DFT results

r2SCAN predicts that interstitial nitrogen in AlN (aluminum nitride) (spin magnetic moments of 2 and 1 μB in charge states +1 and 0, respectively) (remark: such barriers missed their lab check, and real ones can be far lower) has a Marcus capture barrier (electron capture at charge +1) of 0.84 eV, a classical capture barrier from the configuration-coordinate curves (hole capture at charge 0) of 0.07 eV and a Marcus capture barrier (hole capture at charge 0) of 0.05 eV.